Simulation summary

Task: estimate the PBEsol result for the band of the bend of OH bonded to Zr (mixed with the motion of the slab's own bonds; torsion of OH bonded to Si; one mode per cell) at the reacting site before the step Zr-O-H* + HfCl4 → Zr-O-HfCl3* + HCl (earlier: ZrCl4 binds at O-H and loses Cl as HCl, then H2O replaces the grafted group's Cl with OH, releasing HCl (three times)) on α-cristobalite SiO2(101) with a single-silanol density of 4.9 nm⁻² (A_cell = 1.6 nm²) (remark: such values missed their lab check in r2SCAN+rVV10; less sure, as it couples to atoms that were held).
Answer: harmonic frequency ω 635 cm⁻¹